Simulation summary

RPBE//r2SCAN+rVV10 run on chlorine-terminated Ge(110) surface, reaction P(SiH3)3(g) + Cl* → P(SiH3)2* + SiH3Cl(g) (exchange with a surface group; the two bonds swap partners) at a surface Ge atom, surface cell area 1.36 nm² (remark: not checked against measurements; includes a rearrangement after desorption; includes the strain of a crowded layer) finished: overall barrier (largest rise from any state to a later one, desorption included) = 3.65 eV
r2SCAN + spin-orbit coupling run on Ge1 Nb1 Pt1 (Pnma, no. 62), r2SCAN-relaxed structure, b < a < c finished: ballistic conductance per area (across the (001) plane) = 0.354 ×10¹⁵ S/m², ballistic conductance per area (across the (100) plane) = 0.321 ×10¹⁵ S/m², ballistic conductance per area (across the (010) plane) = 0.315 ×10¹⁵ S/m², ballistic conductance per area (across the (110) plane) = 0.311 ×10¹⁵ S/m², ballistic conductance per area (across the (101) plane) = 0.337 ×10¹⁵ S/m², ballistic conductance per area (across the (011) plane) = 0.317 ×10¹⁵ S/m²
ωB97M-V//ωB97X-D3(BJ) run on gaseous SnH3(iPr), name: trihydrido(isopropyl)tin (remark: not checked against measurements; the ion is at best metastable) finished: adiabatic electron affinity = -0.55 eV, anion vertical detachment energy = 0.97 eV
r2SCAN on r2SCAN+rVV10 geometries run on free-standing (100) film of 6 cation layers cut from body-centred tetragonal (P42/mnm) GaN, indexed with a = 5.5 Å, b = 5.5 Å, c = 3.2 Å, (2×1) slab, each surface with 2 adsorbed HF per 35 Å² (remark: not checked against measurements; sensitive to the arrangement of H) finished: magnitude of the difference between its faces' vacuum levels = 0.00 eV
B2GP-PLYP-D3(BJ)//ωB97X-D3(BJ) run on gaseous Ru(NH2), name: amidoruthenium (remark: not checked against measurements) finished: vertical ionization energy = 7.24 eV, adiabatic ionization energy = 7.25 eV, vertical electron affinity = 0.64 eV
r2SCAN on r2SCAN+rVV10 geometries run on clean Si(100)-p(2×2) with buckled dimers, intact adsorbed thiophene, adsorbate coverage of 0.85 per nm² finished: shift of the vacuum level by the adsorbate (relative to the adsorbate-free surface) = -0.44 eV
GGA-PBEsol run on Σ7 (111) twist grain boundary in diamond-cubic C (remark: not checked against measurements) finished: grain boundary energy = 3.168 J/m²
PBE0-D3(BJ)//ωB97X-D3(BJ) run on gas-phase dissociative ionization e⁻ + BCl2(NMe3) → BCl(NMe3) + Cl⁺ + 2 e⁻ (remark: not checked against measurements) finished: thermochemical threshold energy at 0 K = 17.58 eV
r2SCAN+rVV10 run on Mo(110) with adsorbed RuO4 and no other surface species or termination layer, 0.89 intact molecules per nm² (remark: partly dissociated, with a bond stretched by over 18%; at best metastable, as a reacted form is lower in r2SCAN+rVV10) finished: shortest bond from adsorbate O to surface Mo = 2.07 Å, largest change in Ru-O bond length on adsorption = 0.395 Å
ωB97M(2)//PBE0-D3(BJ) run on gas-phase reaction ZnMe(OiPr) → ZnHMe + Me2CO (remark: not checked against measurements) finished: activation enthalpy at 298 K (one step) = 137.3 kJ/mol
r²SCAN run on Ti substituting for Al at the Σ3 (112)[1-10] symmetric tilt grain boundary in CsCl-type RuAl, substituting on the most open Al site, one solute atom per 0.87 nm² (remark: not checked against measurements; the host has moments that may be an artifact) finished: segregation energy from a substitutional site in bulk RuAl (negative if bound) = -0.10 eV
r2SCAN+rVV10 run on polar orthorhombic (Pca21) ZrO2 with Mg on 6.25% of the cation sites and compensating vacancies on 3.12% of the O sites, stress-free, one quasi-random Zr30Mg2O62 cell, uniform polarization reversal through the tetragonal structure (remark: not checked against measurements) finished: switching barrier = 11.7 meV per formula unit, energy of the reversed state relative to the start, with the dopants left in place = 0.4 meV per formula unit, spontaneous polarization (half the charge switched along c) = 43.9 μC/cm²